DFT results

| Crystal | Space group | Functional | States at Fermi level with spin-orbit coupling [per eV per atom] |
|---|---|---|---|
| FeCoIrGa | F-43m | DFT (r2SCAN) | 0.18 |
| Ca₆Si₂Sb | Immm | DFT (r2SCAN) | 0.34 |
| Tl₂U₃Se₆ | C2/m | r²SCAN+rVV10 | 0.35 |
| MgAu₈In₂ | Immm | DFT (r2SCAN) | 0.32 |